Calculated properties

| Formula | Space group | Theory | Result |
|---|---|---|---|
| BaMgAg2Zn | Imm2 | r2SCAN | field gradient Vzz (Ba) 1.54 ×10²¹ V/m²; field gradient's asymmetry (Ba) 0.19; quadrupole coupling size (Ba) 8.81 MHz; highest NQR line (Ba) 4.43 MHz; field gradient Vzz (Mg) -0.58 ×10²¹ V/m²; field gradient's asymmetry (Mg) 0.26 |
| ordered Zr0.5Ti0.5Sb0.5As0.5 | P-3m1 | r2SCAN | field gradient Vzz (Zr) -1.89 ×10²¹ V/m²; field gradient's asymmetry (Zr) 0.00; quadrupole coupling size (Zr) 8.06 MHz; highest NQR line (Zr) 2.42 MHz; field gradient Vzz (Ti) -1.26 ×10²¹ V/m²; field gradient's asymmetry (Ti) 0.00 |
| KTaB2O6 | Pmn2_1 | r2SCAN | field gradient Vzz (K) 1.21 ×10²¹ V/m²; field gradient's asymmetry (K) 0.26; quadrupole coupling size (K) 1.76 MHz; highest NQR line (K) 0.889 MHz; field gradient Vzz (Ta) -15.7 ×10²¹ V/m²; field gradient's asymmetry (Ta) 0.29 |
| RbBiIn2Br6 | R3 | r2SCAN+rVV10 | field gradient Vzz (Rb) 4.14 ×10²¹ V/m²; field gradient's asymmetry (Rb) 0.00; quadrupole coupling size (Rb) 13.4 MHz; highest NQR line (Rb) 6.68 MHz; field gradient Vzz (Bi) 0.099 ×10²¹ V/m²; field gradient's asymmetry (Bi) 0.00 |
| NiRhAu2 | P4mm | r2SCAN | field gradient Vzz (Ni) -1.27 ×10²¹ V/m²; field gradient's asymmetry (Ni) 0.00; quadrupole coupling size (Ni) 4.96 MHz; highest NQR line (Ni) 2.48 MHz; field gradient Vzz (Rh) -1.14 ×10²¹ V/m²; field gradient's asymmetry (Rh) 0.00 |
| Ni6Rh2Zn | C2/m | r2SCAN | field gradient Vzz (Rh) -1.64 ×10²¹ V/m²; field gradient's asymmetry (Rh) 0.69; field gradient Vzz (Zn) 2.35 ×10²¹ V/m²; field gradient's asymmetry (Zn) 0.10; quadrupole coupling size (Zn) 6.94 MHz; highest NQR line (Zn) 2.08 MHz |
| Ca2YPd3 | Cmmm | r2SCAN | field gradient Vzz (Y) 0.98 ×10²¹ V/m²; field gradient's asymmetry (Y) 0.01 |
| BaCuAl2 | Cmcm | r2SCAN | field gradient Vzz (Ba) 15.1 ×10²¹ V/m²; field gradient's asymmetry (Ba) 0.64; quadrupole coupling size (Ba) 86.0 MHz; highest NQR line (Ba) 45.9 MHz; field gradient Vzz (Cu) 2.08 ×10²¹ V/m²; field gradient's asymmetry (Cu) 0.90 |